Calculated properties

According to r2SCAN, a (010) slab of Sc4Os3In [Cmmm, #65] has an E_surf of 1.80 J m-2.

According to r2SCAN, a (11-21) slab of DyNiTl [P-62m, #189] (nonmagnetic calculation) has an E_surf of 1.09 J m-2.

According to r2SCAN, the (011) surface of CaTa2O6 [Pmc21] has an E_surf of 1.14 J m-2.

At the r2SCAN+rVV10 level, a (100) slab of CsTaSb2 [I-42d, #122] shows an E_surf of 0.50 J m-2.